Q: What does r2SCAN meta-GGA give for Fe3Ir in P63/mmc (-1.5% biaxial strain in the (0001) plane)?
A: The unit cell dimension a is 4.989 angstrom, the length of lattice vector c is 4.007 angstrom, the crystallographic density Dx is 13.83 g cm⁻³, the average distance from each atom to its closest neighbor is 2.418 angstrom, the shortest bond length from Ir to its first coordination sphere is 2.495 angstrom and the maximum first-shell bond length around iridium is 2.502 angstrom.

Task: estimate the GGA-PBEsol result for KLiMnO2 in C2/m (spin polarization neglected).
Answer: mean atomic volume 13 A^3/atom